| formula | symmetry | case | method | remark | result |
|---|---|---|---|---|---|
| Rh | Fm-3m | hydrogen interstitial at an edge dislocation with Burgers vector b = 1/2⟨110⟩, Burgers vector 1/2⟨110⟩, line along ⟨112⟩, glide plane (111), one defect per 9.3 Å of line | PBEsol | - | shortest bond length of H at the dislocation core 1.87 Å; net charge of H at the dislocation core from Löwdin population analysis -0.12 e; distance from the dislocation core center to the most stable site 4.9 Å; excess Voronoi volume of its most stable site in the clean dislocation core 5.6 % |
| W | Im-3m | H interstitial at a ⟨100⟩ edge dislocation, Burgers vector ⟨100⟩, line along ⟨011⟩, glide plane (011), one defect per 8.9 Å of line | PBEsol | - | H nearest-neighbour distance in bulk 1.83 Å; Löwdin charge of H in the bulk -0.12 e |
| GaAs | F-43m | hydrogen interstitial at the Ga-core 90-degree Shockley partial, Burgers vector 1/6⟨112⟩, line along ⟨110⟩, glide plane (111), core structure: glide set, with the double-period reconstruction, one defect per 16.0 Å of line | r2SCAN | - | nearest-neighbor distance of H in bulk, q = +1 1.54 Å; net charge on the hydrogen atom from Löwdin population analysis, for the bulk defect with total charge +1 -0.03 e |
| Ir | Fm-3m | H_i at the 1/2⟨110⟩ 60° dislocation, Burgers vector 1/2⟨110⟩, line along ⟨110⟩, glide plane (111), one defect per 8.1 Å of line | PBEsol | - | H nearest-neighbour distance in bulk 1.95 Å; Löwdin charge of H in the bulk -0.09 e |
| AlN | P63mc | H interstitial at the perfect 1/3⟨11-20⟩(0001) screw dislocation, Burgers vector 1/3⟨11-20⟩, line along ⟨11-20⟩, core structure: shuffle set, in the middle of a six-membered ring, one defect per 12.4 Å of line | r2SCAN | - | nearest-neighbor distance of H in bulk, q = +1 1.01 Å; net charge on the hydrogen atom from Löwdin population analysis, for the bulk defect with total charge +1 0.24 e |
| Si | Fd-3m | interstitial hydrogen atom at the Frank partial dislocation bounding an extrinsic stacking fault, Burgers vector 1/3⟨111⟩, line along ⟨110⟩, fault plane (111), core structure: 5/7 ring, with every atom fourfold, one defect per 15.4 Å of line | r2SCAN | - | nearest-neighbor distance of H in bulk, q = +1 1.59 Å; net charge on the hydrogen atom from Löwdin population analysis, for the bulk defect with total charge +1 -0.11 e |
| SiC | F-43m | hydrogen interstitial at the C-core Lomer edge dislocation, Burgers vector 1/2⟨110⟩, line along ⟨110⟩, glide plane (001), core structure: 5/7 ring, one defect per 12.3 Å of line | r2SCAN | the crystal between the cell's cores is strongly sheared | nearest-neighbor distance of H in bulk, q = +1 1.11 Å; net charge on the hydrogen atom from Löwdin population analysis, for the bulk defect with total charge +1 0.27 e |
| GaN | P63mc | hydrogen on the nitrogen site at the undissociated basal-plane screw dislocation, Burgers vector 1/3⟨11-20⟩, line along ⟨11-20⟩, core structure: shuffle set, in the middle of a six-membered ring, one defect per 12.7 Å of line | r2SCAN | - | nearest-neighbor distance of H in bulk, q = +2 2.06 Å; net charge on the hydrogen atom from Löwdin population analysis, for the bulk defect with total charge +2 -0.15 e |